{"compound": "L10 CoPt", "space_group": "P4/mmm, #123", "method": "SCAN", "remark": "doubtful: it includes the strain energy of another functional's geometry", "energy of mixing from Co and Pt in the Fm-3m structure [meV/atom]": -218.1}